Computed values

PBEsol gives LuGaO3 (Imma) (remark: doubtful) an orientationally averaged effective hole mass (harmonic average) of 1.337 mₑ.